DFT results

According to PBEsol+DMFT, YRh2Sn (I4/mmm) has a long-time d-shell moment in the paramagnet (maximum over sites) of 0.046 μB, a largest instantaneous d-shell moment m_inst of 1.171 μB and a QP mass enhancement of 1.082.
According to HSE06, Br at the O position (5-fold site) in orthorhombic dicadmium stannate (12.5% Br-doped) has a computed largest eigenvalue gap in the neighborhood of the Fermi level of 0.321 eV and a computed gap between the highest occupied and lowest unoccupied levels of 0.000 eV.
According to PET-OMat-S (machine-learned potential), trigonal CoNi3Cu2 (P3m1, #156) has a softest optical mode frequency at q = 0 (negative if unstable) of 67.89 cm^-1.
At the PBEsol level, monoclinic Zr8C3N2 (C2/m, #12) (remark: without LO-TO splitting) shows a highest phonon wavenumber at q = 0 (without LO–TO splitting) of 618 cm^-1.
According to r²SCAN, rhombohedral Ni6ZnAl8 (R-3, #148) (remark: doubtful) has a density of states within about 0.4 eV of the Fermi energy of 0.321 states/eV per atom.
At the HSE06 level, a thin (010)-oriented layer of ScAlO3 (scandium orthoaluminate) (~8 Å thick, indexed on the ordered crystal's axes, outermost Sc replaced by Y) shows a computed band-gap energy of 4.5 eV.
According to rigid-ion Morse (force field), tetragonal Zn2SiO4 (zinc orthosilicate) (I-42m, #121) has a modulus of rigidity (Hill average) of 28.70 GPa, a Young's modulus (Voigt–Reuss–Hill average) of 79.36 GPa, an elastic stiffness coefficient c11 of 130.8 GPa, an elastic stiffness coefficient c12 of 96.74 GPa, an elastic stiffness coefficient c13 of 107.0 GPa and an elastic stiffness coefficient c33 of 130.8 GPa.
According to r²SCAN+D3(BJ), a neutral S-on-Se antisite in orthorhombic W3VS6Se2 (Imm2, #44) (supercell of 24 atoms) has a density of states within about 0.4 eV of the Fermi energy of 0.284 states/eV per atom.
According to PET-MAD-S 1.6 (machine-learned potential), the orthorhombic PbSn2S2Se(100) surface (Cmc2_1, #36) (11.3 Å thin film) has a specific surface energy of 0.1 J/m^2.
According to PET-MAD-S 1.6 (machine-learned potential), the tetragonal Rh3Pt(100) surface (I4/mmm, #139) (9.5 Å thin film) has a specific surface energy of 2.5 J/m^2.
According to HSE06, the tetragonal In3BiTe4(100) surface (I4/mmm, #139) (9.4 Å thin film) has a density of states within about 0.2 eV of the Fermi energy of 0.486 states/eV per atom.
At the GFN1-xTB (tight binding) level, As substituting for Si (site 5 of 5) in Si5C7 (Pm) (1 in 20) shows a computed largest eigenvalue gap in the neighborhood of the Fermi level of 0.864 eV and a computed gap between the highest occupied and lowest unoccupied levels of 0.000 eV.
According to N12-SX, Bi substituting for Ni in HfNi2Si2 (I4/mmm) (25% Bi) has a density of states within about 0.4 eV of the Fermi energy of 0.329 states/eV per atom.
According to PBEsol, orthorhombic Co3NiAu2Cu2N2 (Fmmm, #69) has a heat of formation of 0.0 eV per atom.
According to LDA, a neutral Bi monovacancy (site 1 of 2) in orthorhombic Y5SbBi4 (Immm, #71) (supercell of 30 atoms) has a density of states within about 0.4 eV of the Fermi energy of 0.268 states/eV per atom.
According to r²SCAN, Si at the Ge position in hexagonal Nb2BGe (P6_3/mmc, #194) (on 1 of 8 sublattice sites) has a density of states within about 0.4 eV of the Fermi energy of 0.441 states/eV per atom.